r²SCAN-D4//PBE0-D3(BJ) run on gas-phase reaction Ti(NiPr2)4 → Ti(NHiPr)(NiPr2)3 + propene (remark: not checked against measurements) finished: ΔH‡_298K for a single step = 270.6 kJ/mol
HSE06 run on diamond cubic silicon (#227), vacancy-mediated Te diffusion on the Si sublattice, path: the lowest for long-range travel, charge 0 (remark: a change of spin could lower the barrier; the same calculation in r2SCAN missed its lab check) finished: lowest principal value of the elastic dipole difference, saddle point minus orientation-averaged ground state (positive = expansive) = -13.9 eV, second-largest eigenvalue of the migration dipole tensor P_sad − ⟨P_gs⟩, ground state averaged over its orientations, positive sign for dilation = -4.4 eV, largest principal value of the saddle-point elastic dipole tensor relative to the orientationally averaged ground-state dipole tensor (positive for lattice expansion) = 0.7 eV
ωB97M-V//ωB97X-D3(BJ) run on gas-phase dissociation Si(OEt)3⁻ → Si(OEt)2⁻ + OEt (remark: not checked against measurements; a structure keeps a stray imaginary mode) finished: E_diss at 0 K = 4.50 eV
r²SCAN+rVV10 run on β-Si3N4(0001) with 6.0 surface NH2 and 6.0 surface NH species per square nanometre, reaction N-H* + N-HfCl3* → (N)2HfCl2* + HCl (later ligand exchange; following N-H* + HfCl4 → N-HfCl3* + HCl; the grafted Hf is bonded to one N and three NH2 of the surface), A = 1.50 nm² per surface cell finished: ΔZPE‡ = -0.16 eV, ZPE correction to the reaction energy, with separated products as the final state = -0.19 eV